{"formula": "tetragonal hafnium niobium oxide HfNbO₄(001) slab", "sg": "I4₁/a", "case": "5.2 Å film", "xc": "GGA-PBE", "near-Fermi-level density of states (DOS, window half-width ≈ 0.2 eV) [states/eV per atom]": 0.824}
{"formula": "orthorhombic Nb₃V intermetallic", "sg": "Pmma", "case": "(100)-oriented surface, 8.0 Å film", "xc": "GGA-PBEsol", "near-Fermi-level density of states (DOS, window half-width ≈ 0.2 eV) [states/eV per atom]": 1.124}
{"formula": "Ta2NbCN2", "sg": "Amm2", "xc": "r²SCAN", "near-Fermi-level density of states (DOS, window half-width ≈ 0.2 eV) [states/eV per atom]": 0.215}
{"formula": "cubic copper disulfide (CuS₂)", "sg": "Pa-3", "case": "(001)-oriented surface, 11.4 Å film", "xc": "GGA-PBEsol", "near-Fermi-level density of states (DOS, window half-width ≈ 0.2 eV) [states/eV per atom]": 0.492}
{"formula": "hcp Ni", "sg": "P63/mmc", "case": "(0001) surface, 10.0 Å film", "xc": "r²SCAN", "near-Fermi-level density of states (DOS, window half-width ≈ 0.2 eV) [states/eV per atom]": 1.554, "degree of spin polarisation around EF [%]": -81.63, "largest on-site spin moment [μ_B]": 0.763}
{"formula": "cubic silver (Ag)", "sg": "Fm-3m", "case": "(001)-oriented surface, 8.2 Å film", "xc": "GGA-PBE", "near-Fermi-level density of states (DOS, window half-width ≈ 0.2 eV) [states/eV per atom]": 0.279}
{"formula": "hexagonal AgIn intermetallic", "sg": "P-6m2", "case": "(11-20)-oriented surface, 4.8 Å film", "xc": "LDA", "remark": "doubtful", "near-Fermi-level density of states (DOS, window half-width ≈ 0.2 eV) [states/eV per atom]": 0.542}
{"formula": "dhcp aluminum", "sg": "P6₃/mmc", "xc": "rSCAN", "near-Fermi-level density of states (DOS, window half-width ≈ 0.2 eV) [states/eV per atom]": 0.371, "mean Fermi speed [10⁵ m/s]": 13.52}
{"formula": "ZrTe2", "sg": "P-3m1", "case": "sheet, 1 layer", "xc": "PBE+D3(BJ)", "near-Fermi-level density of states (DOS, window half-width ≈ 0.2 eV) [states/eV per atom]": 0.344}
{"formula": "orthorhombic zirconium titanium niobium nitride ZrTiNbN₃(010) slab", "sg": "Imm2", "case": "4.4 Å film", "xc": "rev-vdW-DF2", "near-Fermi-level density of states (DOS, window half-width ≈ 0.2 eV) [states/eV per atom]": 0.534}
{"formula": "Co3Cu2", "sg": "Immm", "case": "(001) surface, 18.2 Å film", "xc": "LDA", "near-Fermi-level density of states (DOS, window half-width ≈ 0.2 eV) [states/eV per atom]": 1.213, "degree of spin polarisation around EF [%]": -64.35, "largest on-site spin moment [μ_B]": 1.638}
{"formula": "Ta2V", "sg": "I4/mmm", "case": "(110) surface, 4.5 Å film", "xc": "GGA-PBE", "near-Fermi-level density of states (DOS, window half-width ≈ 0.2 eV) [states/eV per atom]": 1.551}